- CsBrCl6 (C2/m): DFT-PBEsol mean atomic volume 33 Å3/atom
- CrRh2Pb (I4/mmm, tetragonal): DFT (LDA) mean atomic volume 15 Å3/atom